When monoclinic Sc2Y3 (C2/c, monoclinic) is calculated with DFT-r2SCAN, the 4d-projected electron count per Y site in the occupied bands is 2.2, the yttrium 4d band centre (filled states only, Fermi level at zero) is -1.03 eV, the 3d-projected electron count per Sc site in the occupied bands is 1.7 and the scandium 3d band centre (filled states only, Fermi level at zero) is -0.85 eV.
We ran DFT-r2SCAN on hexagonal AlSc4GeN2 (P-6m2, hexagonal) and found that its 3d-projected electron count per Sc site in the occupied bands is 1.7, its scandium 3d band centre (filled states only, Fermi level at zero) is -2.54 eV, its 3p-projected electron count per Al site in the occupied bands is 2.4, its aluminum 3p band centre (filled states only, Fermi level at zero) is -1.98 eV, its 4s-projected electron count per Ge site in the occupied bands is 1.5 and its germanium 4s band centre (filled states only, Fermi level at zero) is -8.43 eV.
When Ra2CdB6O12 (R-3) is calculated with DFT-r2SCAN, the 4d-projected electron count per Cd site in the occupied bands is 10, the occupied Cd 4d band center relative to the valence band maximum is -5.59 eV, the 2p-projected electron count per B site in the occupied bands is 1.1, the occupied B 2p band center relative to the valence band maximum is -5.00 eV, the 2p-projected electron count per O site in the occupied bands is 5.0 and the occupied O 2p band center relative to the valence band maximum is -2.97 eV.
When triclinic Cr2InMnO6 (P1, triclinic) is calculated with r2SCAN+U, the 3d-projected electron count per Mn site in the occupied bands is 4.9, the occupied Mn 3d band center relative to the valence band maximum is -3.83 eV, the 5s-projected electron count per In site in the occupied bands is 0.5, the occupied In 5s band center relative to the valence band maximum is -5.96 eV, the 5p-projected electron count per In site in the occupied bands is 0.7 and the occupied In 5p band center relative to the valence band maximum is -4.68 eV.
We ran r2SCAN+rVV10 on monoclinic AuLa6Te5 (C2/m, monoclinic) and found that its 5s-projected electron count per Te site in the occupied bands is 1.6, its tellurium 5s band centre (filled states only, Fermi level at zero) is -12.09 eV, its 5p-projected electron count per Te site in the occupied bands is 4.4 and its tellurium 5p band centre (filled states only, Fermi level at zero) is -3.81 eV.
When rhombohedral PbAg2SrCl6 (R-3, rhombohedral) is calculated with r2SCAN+rVV10, the 4d-projected electron count per Ag site in the occupied bands is 9.9, the occupied Ag 4d band center relative to the valence band maximum is -1.66 eV, the 6s-projected electron count per Pb site in the occupied bands is 2.0, the occupied Pb 6s band center relative to the valence band maximum is -6.39 eV, the 6p-projected electron count per Pb site in the occupied bands is 1.2 and the 3p-projected electron count per Cl site in the occupied bands is 5.6.
We ran r2SCAN+rVV10 on monoclinic PaAc2Rb2S6 (C2/m, monoclinic) and found that its 5f-projected electron count per Pa site in the occupied bands is 1.8, its occupied Pa 5f band center relative to the valence band maximum is -1.25 eV, its 3p-projected electron count per S site in the occupied bands is 4.7 and its occupied S 3p band center relative to the valence band maximum is -3.26 eV.
When tetragonal Co4GdB4 (P4_2/nmc, tetragonal) is calculated with DFT-r2SCAN, the 2p-projected electron count per B site in the occupied bands is 2.6 and the boron 2p band centre (filled states only, Fermi level at zero) is -4.51 eV.
When orthorhombic PtNi3Hf4 (Pmm2, orthorhombic) is calculated with DFT-r2SCAN, the 5d-projected electron count per Hf site in the occupied bands is 3.1, the hafnium 5d band centre (filled states only, Fermi level at zero) is -2.55 eV, the 3d-projected electron count per Ni site in the occupied bands is 8.8, the nickel 3d band centre (filled states only, Fermi level at zero) is -2.39 eV, the 5d-projected electron count per Pt site in the occupied bands is 8.8 and the platinum 5d band centre (filled states only, Fermi level at zero) is -4.57 eV.
When hexagonal Rh2Mg3Sr (P6/mmm, hexagonal) is calculated with DFT-r2SCAN, the 4d-projected electron count per Rh site in the occupied bands is 9.0 and the rhodium 4d band centre (filled states only, Fermi level at zero) is -1.77 eV.
We ran r2SCAN+rVV10 on monoclinic Sn3AsSe6 (P2_1/m, monoclinic) and found that its 4p-projected electron count per Se site in the occupied bands is 4.4 and its selenium 4p band centre (filled states only, Fermi level at zero) is -3.19 eV.
When orthorhombic GaZrSb (Fdd2, orthorhombic) is calculated with DFT-r2SCAN, the 5s-projected electron count per Sb site in the occupied bands is 1.5, the antimony 5s band centre (filled states only, Fermi level at zero) is -9.56 eV, the 5p-projected electron count per Sb site in the occupied bands is 3.2 and the antimony 5p band centre (filled states only, Fermi level at zero) is -3.42 eV.
When cubic AuV7 (Pm-3, cubic) is calculated with DFT-r2SCAN, the 3d-projected electron count per V site in the occupied bands is 4.0, the vanadium 3d band centre (filled states only, Fermi level at zero) is -1.45 eV, the 5d-projected electron count per Au site in the occupied bands is 9.3 and the gold 5d band centre (filled states only, Fermi level at zero) is -6.18 eV.
When monoclinic Li2CoCO7S (P2_1/m, monoclinic) is calculated with r2SCAN+U, the 2p-projected electron count per O site in the occupied bands is 4.9 and the occupied O 2p band center relative to the valence band maximum is -3.70 eV.
When tetragonal IrRh4Cr3 (I4/mmm, tetragonal) is calculated with DFT-r2SCAN, the 3d-projected electron count per Cr site in the occupied bands is 4.9, the chromium 3d band centre (filled states only, Fermi level at zero) is -2.04 eV, the 4d-projected electron count per Rh site in the occupied bands is 8.2, the rhodium 4d band centre (filled states only, Fermi level at zero) is -3.00 eV, the 5d-projected electron count per Ir site in the occupied bands is 7.8 and the iridium 5d band centre (filled states only, Fermi level at zero) is -3.55 eV.
When TeSO5 (P-1) is calculated with r2SCAN+rVV10, the 2p-projected electron count per O site in the occupied bands is 4.8 and the occupied O 2p band center relative to the valence band maximum is -2.94 eV.